Computed values

At the r2SCAN with HSE06 band edges level, Si vacancy in BeSiAsP [I212121] (in the growth that favours it most) (remark: further charges may be stable) shows an energy of formation for net charge +2 with the electron chemical potential at the VBM of 1.59 eV, an energy of formation for net charge +1 with the electron chemical potential at the VBM of 1.78 eV, an energy of formation for net charge 0 with the electron chemical potential at the VBM of 2.47 eV, an energy of formation for net charge -1 with the electron chemical potential at the VBM of 4.25 eV, an energy of formation for net charge -2 with the electron chemical potential at the VBM of 5.64 eV and an energy of formation for net charge -3 with the electron chemical potential at the VBM of 7.40 eV.
According to hybrid DFT (HSE06), the BaCaSiS4(001) surface [P2_1/m] (Ba termination above S, from the bulk band edges) has an IP of 4.00 eV.